Computed values

| formula | space group | system | functional | remark | result | measured |
|---|---|---|---|---|---|---|
| hexagonal La2O3 | - | +1.5% shear strain between [1-100] and [0001] | r²SCAN | doubtful | directionally averaged hole effective mass (harmonic mean) 1.656 m_0 | - |
| brookite (TiO2) | - | +1.5% uniaxial strain along [100] | GFN1-xTB (tight binding) | - | directionally averaged hole effective mass (harmonic mean) 3.255 m_0; elastic strain energy 0.995 meV atom⁻¹; stress along the uniaxial loading direction (positive for tension) 2.174 GPa | unstrained TiO2 (anatase, I41/amd): hole mass = 0.8 m_e (298 K) |
| CsBiS2 | No. 160 | - | r²SCAN | - | directionally averaged hole effective mass (harmonic mean) 1.635 m_0; Hill-averaged shear modulus GH 21.20 GPa; VRH-averaged elastic modulus E 54.07 GPa; elastic stiffness c11 66.71 GPa; elastic stiffness c12 25.65 GPa | - |
| face-centered cubic Ar | - | at 1.5 GPa | HSE06+D3 | doubtful | directionally averaged hole effective mass (harmonic mean) 2.114 m_0 | - |
| Cs4Ca4AsPSb2 | No. 39 | at 3 GPa | GGA-PBEsol | - | directionally averaged hole effective mass (harmonic mean) 1.215 m_0 | - |
| CdSn3O4 | No. 107 | - | DFT-LDA | - | directionally averaged hole effective mass (harmonic mean) 0.573 m_0 | - |
| NaGaCl3Br | No. 8 | -3.6% uniaxial strain along [010] | GGA-PBEsol | doubtful | directionally averaged hole effective mass (harmonic mean) 1.862 m_0 | - |
| C12H10Cl2ZnN2O4 | No. 2 | +1.5% uniaxial strain along [100] | rVV10 | doubtful | directionally averaged hole effective mass (harmonic mean) 1.698 m_0 | - |
| BaSrFeSbO6 | No. 216 | - | r²SCAN | doubtful | directionally averaged hole effective mass (harmonic mean) 0.666 m_0 | - |
| AgBSe2 | I-42d | - | r²SCAN | doubtful | directionally averaged hole effective mass (harmonic mean) 0.382 m_0 | - |
| C12F8N4S2 | C2/m | at 1.5 GPa | rVV10 | doubtful: the gap is so narrow that the bands may be inverted | directionally averaged hole effective mass (harmonic mean) 1.359 m_0 | - |
| BaYLiTe3 | No. 11 | - | LAK | doubtful | directionally averaged hole effective mass (harmonic mean) 0.655 m_0 | - |
| PbHg3S4 | No. 215 | - | BLYP | - | directionally averaged hole effective mass (harmonic mean) 1.532 m_0; Hill-averaged shear modulus GH 8.35 GPa; VRH-averaged elastic modulus E 23.29 GPa; elastic stiffness c11 46.21 GPa; elastic stiffness c12 32.45 GPa | - |
| Sr2SnO4 | No. 14 | - | optB88-vdW | doubtful | directionally averaged hole effective mass (harmonic mean) 3.923 m_0 | - |
| RuBi4Br2 | No. 87 | - | rev-vdW-DF2 | doubtful: the cell's symmetry or starting geometry may have kept it from a lower structure | directionally averaged hole effective mass (harmonic mean) 2.296 m_0 | - |
| Cd3Zn2Se2Te3 | R3m | +6.75% shear strain between [1-100] and [0001] | WC | - | directionally averaged hole effective mass (harmonic mean) 0.233 m_0 | - |
| SnWO5 | No. 5 | +3% uniaxial strain along [010], other dimensions held | optPBE-vdW | - | directionally averaged hole effective mass (harmonic mean) 3.297 m_0 | - |
| Ba3ZrHf2O9 | P4/mmm | at 3 GPa | r²SCAN | doubtful | directionally averaged hole effective mass (harmonic mean) 1.244 m_0 | - |
| TlSbF4 | No. 5 | - | DFT-LDA | - | directionally averaged hole effective mass (harmonic mean) 1.660 m_0 | - |
| KBiSSe | No. 8 | - | GGA-PBEsol | doubtful | directionally averaged hole effective mass (harmonic mean) 1.589 m_0 | - |
| Mg2Zn3S2Se3 | No. 44 | +2% biaxial strain in the (010) plane | vdW-DF2 | - | directionally averaged hole effective mass (harmonic mean) 0.419 m_0 | - |
| α-GeSe | Pnma | +1.5% uniaxial strain along [010], other dimensions held | rev-vdW-DF2 | - | directionally averaged hole effective mass (harmonic mean) 0.366 m_0; elastic strain energy 1.292 meV atom⁻¹; stress along the uniaxial loading direction (positive for tension) 1.247 GPa | - |
| LaLuAl2O6 | No. 123 | at 12 GPa | r²SCAN | - | directionally averaged hole effective mass (harmonic mean) 0.869 m_0 | - |
| H2TeNF5 | P21 | - | rev-vdW-DF2 | - | directionally averaged hole effective mass (harmonic mean) 4.731 m_0 | - |
| In2O3 | Cmc21 | -1.5% biaxial strain in the (001) plane | r²SCAN | doubtful | directionally averaged hole effective mass (harmonic mean) 2.484 m_0 | - |
| zinc-blende GaN | F-43m | -0.8% uniaxial strain along [110] | GGA-PBEsol | - | directionally averaged hole effective mass (harmonic mean) 0.390 m_0; elastic strain energy 0.640 meV atom⁻¹; stress along the uniaxial loading direction (positive for tension) -2.259 GPa | unstrained GaN (P63mc): hole mass = 0.6 m_e (300 K) |
| MgIn2Se2Te2 | No. 5 | -2.4% biaxial strain in the (001) plane | DFT-LDA | - | directionally averaged hole effective mass (harmonic mean) 0.215 m_0 | - |
| InGa3O6 | No. 8 | - | r²SCAN | doubtful | directionally averaged hole effective mass (harmonic mean) 1.627 m_0 | - |
| Sr2AuAsO6 | No. 12 | - | GGA-PBEsol | - | directionally averaged hole effective mass (harmonic mean) 2.944 m_0; Hill-averaged shear modulus GH 42.43 GPa; VRH-averaged elastic modulus E 114.2 GPa; polycrystalline Poisson's ratio ν (Hill average) 0.346; longitudinal acoustic velocity (polycrystalline average) 5.130 km s⁻¹ | - |
| C4H9NO4Se | No. 7 | +0.8% biaxial strain in the (001) plane | rVV10 | - | directionally averaged hole effective mass (harmonic mean) 2.332 m_0; elastic strain energy 0.088 meV atom⁻¹; average in-plane normal stress (+ tensile, − compressive) 0.191 GPa | - |
| C12H6N2O2S | P21/c | - | r2SCAN+D3(BJ) | doubtful: the result may have an error that comes from the set-up or the analysis | directionally averaged hole effective mass (harmonic mean) 3.225 m_0 | - |
| C16H11ISe | No. 1 | - | rVV10 | doubtful | directionally averaged hole effective mass (harmonic mean) 2.746 m_0 | - |